{"formula": "LiNiO2", "sg": "C2/m", "xc": "a test of r2SCAN+U's magnetic order (no splitting calculated)", "remark": "not an altermagnet", "average altermagnetic spin splitting (HSE06) [eV]": 0.000}
{"formula": "monoclinic Ru2VO5", "sg": "Pm", "xc": "r2SCAN+U", "magnetization M [Bohr magnetons per atom]": 0.00}
{"formula": "CrSb2O7", "sg": "C2/c", "xc": "r2SCAN+U+rVV10", "remark": "the magnetic order is undecided", "magnetization M [Bohr magnetons per atom]": 0.20}
{"formula": "orthorhombic Fe2PdSb6", "sg": "Pnnm", "case": "double counting: fixed, kelvin: 600", "xc": "PBEsol+DMFT at 600 K with a fixed double counting, paramagnetic", "calculated paramagnetic-phase band gap from dynamical mean-field theory [eV]": 0.0, "DMFT mass renormalization": 2.40, "Sommerfeld coefficient γ per formula unit from DMFT [mJ/(mol K²)]": 43.5, "largest dynamically screened local magnetic moment along a single axis in the paramagnetic phase (DMFT) [Bohr magnetons]": 0.70, "highest DMFT-calculated instantaneous local moment along the quantization axis [Bohr magnetons]": 1.77}
{"formula": "hexagonal CoNi7", "sg": "P-6m2", "case": "double counting: fixed, bands: r2scan, kelvin: 600", "xc": "r2SCAN+DMFT at 600 K with a fixed double counting, paramagnetic", "calculated paramagnetic-phase band gap from dynamical mean-field theory [eV]": 0.0, "largest dynamically screened local magnetic moment along a single axis in the paramagnetic phase (DMFT) [Bohr magnetons]": 1.10, "highest DMFT-calculated instantaneous local moment along the quantization axis [Bohr magnetons]": 1.68}
{"formula": "Cu2MgIn2S5", "sg": "Cm", "xc": "derived from DFT (r2SCAN)", "r²SCAN bandgap before the G₀W₀ correction [eV]": 0.43}
{"formula": "rhombohedral Rb13Fe17O32", "sg": "R3", "xc": "r2SCAN+U", "E_form [eV per atom]": -1.72}
{"formula": "PbSn3Se4", "sg": "Pm-3m", "case": "start: HSE06", "xc": "G₀W₀@HSE06 with spin-orbit coupling", "energy margin of the topological classification (G0W0) [eV]": 0.24}
{"formula": "monoclinic Mn3NiSi4", "sg": "P2_1", "xc": "DFT (r2SCAN)", "average volume per atom [A^3/atom]": 11.6}
{"formula": "tetragonal Sc2MgFe", "sg": "I4/mmm", "xc": "DFT (r2SCAN)", "D_calc [g/cm3]": 3.56, "signed distance to the hull of all other phases (positive above) [meV/atom]": 180, "cohesive energy of the solid [eV per atom]": 3.51, "density of states at the Fermi energy [per eV per atom]": 0.70}
{"formula": "monoclinic La2MgSnO6", "sg": "P2_1/c", "xc": "DFT (r2SCAN)", "magnetization M [Bohr magnetons per atom]": 0.00}
{"formula": "orthorhombic NiWSiO6", "sg": "Pna2_1", "xc": "r2SCAN+U", "E_form [eV per atom]": -2.25}
{"formula": "orthorhombic CuAl2Sn2P5", "sg": "P2_12_12", "xc": "r2SCAN+rVV10", "E_form [eV per atom]": -0.36}
{"formula": "orthorhombic La2Zn2BN3", "sg": "Pmmn", "xc": "DFT (r2SCAN)", "average volume per atom [A^3/atom]": 14.9}
{"formula": "rhombohedral Tl2PoTe3", "sg": "R-3m", "xc": "DFT (r2SCAN)", "E_form [eV per atom]": -0.19}
{"formula": "monoclinic Cu2Ti2O5", "sg": "C2/m", "xc": "DFT (r2SCAN)", "D_calc [g/cm3]": 5.05, "signed distance to the hull of all other phases (positive above) [meV/atom]": 243, "cohesive energy of the solid [eV per atom]": 5.63, "density of states at the Fermi energy [per eV per atom]": 0.49}
{"formula": "CuFeO2F", "sg": "P4/nmm", "xc": "r2SCAN+U", "site magnetic moment (max.) [Bohr magnetons]": 3.79, "saturation magnetization [T]": 0.00, "energy gain of the FM state over the most stable alternative spin configuration [meV per magnetic atom]": -120.1}
{"formula": "trigonal Li2NiN", "sg": "P-3m1", "xc": "DFT (r2SCAN)", "average volume per atom [A^3/atom]": 10.6}
{"formula": "orthorhombic Co2PdAuGe2", "sg": "Amm2", "xc": "DFT (r2SCAN)", "bulk modulus B [GPa]": 141}
{"formula": "ScBeCF", "sg": "P63mc", "xc": "AFQMC on cohesion (with the RPA's size correction)", "AFQMC cohesive energy [eV per atom]": 5.59, "correlation share of E_coh [%]": 30}
{"formula": "Fe3ReO8", "sg": "P1", "case": "(10-1) surface", "xc": "DFT (r2SCAN)", "surface energy [J m-2]": 0.38}
{"formula": "hexagonal CoNiSn", "sg": "P6_3/mmc", "xc": "DFT (r2SCAN)", "magnetization M [Bohr magnetons per atom]": 0.00}
{"formula": "orthorhombic CuGe2O5", "sg": "Pmma", "xc": "DFT (r2SCAN)", "site magnetic moment (max.) [Bohr magnetons]": 0.70, "saturation magnetization [T]": 0.00, "energy gain of the FM state over the most stable alternative spin configuration [meV per magnetic atom]": -31}
{"formula": "tetragonal HgGeSb2", "sg": "I-42d", "xc": "DFT (r2SCAN)", "relative energy of the α-NaFeO2-type phase [meV/atom]": 106}